DFT results

When a 2D form of rhombohedral germanium monophosphide (space group No. 160) (1 layer) is calculated with PBEsol, the conduction band minimum below the vacuum level is 4.5 eV. When the (11-20) surface of BeCd4SSe4 (space group R3m) (6.2 Å film) is calculated with r2SCAN+D3(BJ), the conduction band minimum below the vacuum level is 3.9 eV.